DFT-HSE06 gives In$_{26}$GaP$_{27}$ in F$\bar{4}$3m a computed band gap E$_g$ of 1.45 eV. r2SCAN+U gives huntite-type neodymium ferroborate (remark: 4f moments left out) a magnetization M of 0.00 μ_B/atom.